Calculated properties

AgCuZnSiTe4 in I-4 | r²SCAN (remark: without LO-TO splitting) | highest optical phonon frequency at Γ 340 cm-1
monoclinic AuAg3CsRbP2 in Cm, #8 | GGA-PBEsol (remark: doubtful) | average high-frequency dielectric constant 9.208 | orientationally averaged refractive index in the long-wavelength limit 3.034
tetragonal LiPt5 in P4/mmm, #123 | GGA-PBEsol | lowest zone-center optical phonon frequency (negative if imaginary) 45.54 cm-1
tetragonal Co2LuGe2 in I4/mmm, #139 | HISS | calculated energy gap 0.00 eV
cubic HfMg2O4 in Fd-3m, #227, at p = 8 GPa | DD-PBE0 | calculated lowest direct bandgap 7.617 eV
rhombohedral Nb2TiSi2C5 in R3m, #160, same cell size and shape as HfNb2Si2C5 | HSE | calculated energy gap 0.00 eV
monoclinic Ru2Pd2Ca2SiGe3 in C2, #5 | GGA-PBEsol | calculated energy gap 0.00 eV
tetragonal GaAlMn2LaSi in P4mm, #99 | MS-PBEl (remark: doubtful: it relaxed to a cell whose proportions differ from the given one's by over 8%) | cell volume per atom 19.3 Å^3/atom
tetragonal GaCuO2 in I-42d, #122 | GGA-PBEsol | ΔEf -1.20 eV per atom
hexagonal GaBNAs in P-6m2, #187, -0.5% isotropic strain within the (0001) plane | DFT-LDA (remark: doubtful: the gap is so narrow that the bands may be crossed or inverted) | calculated energy gap 0.09 eV
trigonal Ga2In2As3Sb in P3m1, #156, at p = 1 GPa | r²SCAN | cell volume per atom 26.7 Å^3/atom
Au6P3Te2Se in Cm | r²SCAN | cell volume per atom 21.9 Å^3/atom
trigonal Ge3S4Te2 in P3m1, #156, same cell size and shape as Sn3S4Te2 | r²SCAN+rVV10 | average nearest-neighbour interatomic distance 2.606 Å
rhombohedral Ga2In5N7 in R3m, #160 | r²SCAN | ΔEf -0.18 eV per atom
Ga2Al2BSb5 in R3m | PET-OMAD-S (machine-learned potential) | cell volume per atom 26.5 Å^3/atom
WTi3C4 in Pmm2 | MACE-MPA-0 (machine-learned potential) | ΔEf -0.28 eV per atom
tetragonal ZrCdAg2Te4 in I-42m, #121 | r²SCAN (remark: doubtful) | me* 0.50 m_e
rhombohedral SnCdAg2Br6 in R3, #146 | PET-MAD-S 1.6 (machine-learned potential) | cell volume per atom 29.5 Å^3/atom
trigonal W3HfC2As2 in P3m1, #156 | r²SCAN | cell volume per atom 14.0 Å^3/atom
orthorhombic Sb2SSe2 in Pnnm, #58 | GGA-PBEsol | cell volume per atom 26.2 Å^3/atom
tetragonal PdAg in I4_1/amd, #141 | r²SCAN | resistivity ρ at 300 K 2.9 uOhm cm
rhombohedral Ga2InScN4 in R-3m, #166, +2.4% isotropic strain within the (0001) plane | r²SCAN | cell volume per atom 11.1 Å^3/atom
Zn2Cd3HgO6 in P1 | GGA-PBEsol | shear modulus (VRH average) 19.11 GPa | Young's modulus (Voigt–Reuss–Hill average) 54.29 GPa | frequency of the highest optical mode at Γ in the computed cell 502.1 cm-1 | ΔE_mix vs. Cc ZnCd2O3 and Cc ZnHg2O3 0.485 meV per atom | ν_VRH 0.421 | polycrystalline longitudinal elastic wave velocity vl 4.401 km/s
cubic AlCoMn2 in F-43m, #216, applied [110]–[001] shear of +3% | r²SCAN | lowest zone-center optical phonon frequency (negative if imaginary) 155.6 cm-1